DFT-LDA gives the (1 1 0) surface plane of MoB-type tungsten monoboride (6.6 Å film) a density of states within about 0.4 eV of the Fermi level of 0.424 states/eV per atom.
DFT (PBE) predicts that a neutral vanadium self-interstitial in cubic NiVSi (F-43m, no. 216) (24-atom cell) has a density of states within about 0.4 eV of the Fermi level of 1.063 states/eV per atom, a spin polarisation near the Fermi level of 40.48 %, a net spin moment of the cell of 5.721 μB and a largest spin moment on one atom of 1.033 μB.
r²SCAN+D3(BJ) predicts that boron on the nitrogen site (BN) (next to 3 Hf and 3 Ti) in rhombohedral Ti3Hf2CN4 (R-3m, no. 166) (25% B) has a density of states within about 0.4 eV of the Fermi level of 0.340 states/eV per atom.
DFT-LDA gives Zr3InCN3 (P4/mmm) (remark: doubtful) a density of states within about 0.4 eV of the Fermi level of 0.221 states/eV per atom.
DFT (PBE) gives tetragonal PbAu2Ca2 (P4/mbm, no. 127) a density of states within about 0.4 eV of the Fermi level of 0.421 states/eV per atom.
DFT (PBEsol) predicts that a neutral nitrogen vacancy defect (VN) (next to 3 Mo and 3 Ta) in hexagonal TaMo2WN4 (P-6m2, no. 187) (32-atom cell) has a density of states within about 0.4 eV of the Fermi level of 0.387 states/eV per atom.
DFT (PBEsol) gives silver on the nickel site (AgNi) in trigonal Ni2Pt (P-3m1, no. 164) (under -3% of biaxial strain in the (0001) plane ({111} on the underlying cubic axes), 12.5% Ag) a density of states within about 0.4 eV of the Fermi level of 1.318 states/eV per atom, a spin polarisation near the Fermi level of -56.26 %, a net spin moment of the cell of 5.306 μB and a largest spin moment on one atom of 0.717 μB.
optB88-vdW predicts that boron on the carbon site (BC) (site 1 of 4) in monoclinic Nb2CN (Pm, no. 6) (25% B) has a density of states within about 0.4 eV of the Fermi level of 0.356 states/eV per atom.